Calculated properties

amorphous SiO2 with 4.1 OH per nm², reaction O-[C3H9Si]* + Ru(dmpd)2 → O-Ru(dmpd)* + [C3H9Si]dmpd (Ru(dmpd)2 = bis(2,4-dimethylpentadienyl)ruthenium) at a full inhibitor layer of (dimethylamino)trimethylsilane (bound by SiMe3(NMe2) + H* → SiC3H9* + C2H7N; 2.8 per nm²), 1.45 nm² cell, gas at 10 Pa / transition-state theory on HSE06-D3(BJ)//r2SCAN+rVV10 (remark: not checked against measurements; from a constrained structure, not a true saddle; one patch of a glass that a learned potential made; the slab has a lower form; with estimated vibrations) / log10 of the rate constant from the adsorbed state in s⁻¹ at 250 °C -33.6
bare W(110), reaction ethanedithiol → C2H5S2* + H* (by S-H scission; ethanedithiol = 1,2-ethanedithiol), 1.13 nm² cell, gas at 10 Pa / transition-state theory on optB88-vdW//r2SCAN+rVV10 (remark: r2SCAN+rVV10 missed its lab check on sticking probabilities; with estimated vibrations) / log10 of the rate constant from the adsorbed state in s⁻¹ at 250 °C 10.8
a-HfO₂ with a surface OH coverage of 6.7 per nm², reaction O-H* + Hf(MeCp)2Me(OMe) → O-Hf(MeCp)2(OMe)* + CH4 (Hf(MeCp)2Me(OMe) = methoxo(methyl)bis(methylcyclopentadienyl)hafnium) at a full inhibitor layer of bis(dimethylamino)dimethylsilane (bound by SiMe2(NMe2)2 + H* → SiC4H12N* + C2H7N; 1.7 per nm²), 1.19 nm² cell, gas at 10 Pa / transition-state theory on ωB97M-V//r2SCAN+rVV10 (remark: not checked against measurements; a surface atom is drawn up, over an unknown barrier; an unconfirmed saddle; one patch of a glass that a learned potential made; with estimated vibrations) / log10 of the rate constant from the adsorbed state in s⁻¹ at 250 °C -10.6
β-Si₃N₄(0001) with surface group densities of 6.0 nm⁻² (OH) and 6.0 nm⁻² (NH), reaction O-[C4H12NSi]* + MoO2Cl2 → O-MoOCl2(O[C4H12NSi])* at a full inhibitor layer of bis(dimethylamino)dimethylsilane (bound by SiMe2(NMe2)2 + H* → SiC4H12N* + C2H7N; 2.0 per nm²), less one molecule per cell,, 1.50 nm² cell, gas at 10 Pa / transition-state theory on HSE06-D3(BJ)//r2SCAN+rVV10 (remark: not checked against measurements; the slab has a lower form; with estimated vibrations) / log10 of the rate constant from the adsorbed state in s⁻¹ at 400 °C -6.6
a-Al₂O₃ with a surface OH coverage of 7.2 per nm², reaction Si2H6 → SiH2(SiH3)* + H*, 1.11 nm² cell, gas at 10 Pa / transition-state theory on ωB97M-V//r2SCAN+rVV10 (remark: r2SCAN+rVV10 missed its lab check on sticking probabilities; a lower path may exist; includes a surface proton's move; one patch of a glass that a learned potential made; the saddle may be that of another motion; the slab has a lower form; with estimated vibrations) / log10 of the rate constant from the adsorbed state in s⁻¹ at 250 °C -2.6
clean Mo(110), reaction MoCl5 → MoCl4* + Cl* at a full inhibitor layer of acetylacetone (enol) (bound by Hacac → C5H7O2* + ½ H2; 3.3 per nm²), 1.54 nm² cell, gas at 10 Pa / transition-state theory on optB88-vdW//r2SCAN+rVV10 (remark: not checked against measurements; each molecule is taken to wait as the bound ion; from a constrained structure, not a true saddle; the adsorbed precursor is ionized, so this holds only at about one per cell; the top may be a constrained point on the way into the layer; with estimated vibrations) / log10 of the rate constant from the adsorbed state in s⁻¹ at 400 °C 3.5
a-TiO₂ with a surface OH coverage of 4.1 per nm², reaction [C5H5N]H* + Ru(EtCp)2 → [C5H5N]Ru(EtCp)* + EtCpH (Ru(EtCp)2 = bis(ethylcyclopentadienyl)ruthenium) at a full inhibitor layer of pyridine (bound by pyridine + H* → C5H6N*; 1.4 per nm²), less one molecule per cell,, 1.46 nm² cell, gas at 10 Pa / transition-state theory on optB88-vdW//r2SCAN+rVV10 (remark: not checked against measurements; one patch of a glass that a learned potential made; with estimated vibrations) / log10 of the rate constant from the adsorbed state in s⁻¹ at 250 °C -5.6
clean Ru(0001), reaction [C6H17N2Si]* + Ti(NMe2)4 → NMe2* + [C6H17N2Si]Ti(NMe2)3* (Ti(NMe2)4 = tetrakis(dimethylamido)titanium) at a full inhibitor layer of bis(dimethylamino)dimethylsilane (bound by SiMe2(NMe2)2 → SiC6H17N2* + ½ H2; 1.9 per nm²), 1.57 nm² cell, gas at 10 Pa / transition-state theory on optB88-vdW//r2SCAN+rVV10 (remark: not checked against measurements; from a constrained structure, not a true saddle; with estimated vibrations) / log10 of the rate constant from the adsorbed state in s⁻¹ at 250 °C -21.4
bare (100) face of TiN, reaction [C6H6N]* + Mo(C6H6)2 → [C6H6N]Mo(C6H6)* + C6H6 at a full inhibitor layer of aniline (bound by aniline → C6H6N* + ½ H2; 4.5 per nm²), less one molecule per cell,, 1.78 nm² cell, gas at 10 Pa / transition-state theory on optB88-vdW//r2SCAN+rVV10 (remark: not checked against measurements; an unconfirmed saddle; other bonds change too; with estimated vibrations) / log10 of the rate constant from the adsorbed state in s⁻¹ at 250 °C -5.3